Computed values

When the (100) surface of VBiO3 in Pnma (11.2 Å film) is calculated with DFT-r2SCAN, the maximum atom-resolved spin moment is 1.654 Bohr magnetons.
We ran DFT-PBEsol on a (11-20)-oriented surface of Cs5CuSb2 in R-3m (9.5-Å-thick slab) and found that its ionization energy is 2.19 eV.
We ran HSE06+D3(BJ) on P substituting for S (PS) (site 1 of 2) in In3Ga3S2Te4 in Cm (1-in-6 replacement) and found that its theoretical maximum bandgap in the neighbourhood of the Fermi energy is 1.002 eV and its theoretical HOMO-LUMO energy gap ΔE_HL is 0.000 eV.
When La2TaN3O in Immm is calculated with DFT-HSE06, the theoretical E_g^dir is 1.263 eV and the directional harmonic mean hole mass ⟨1/m_h*⟩⁻¹ is 0.380 m_0.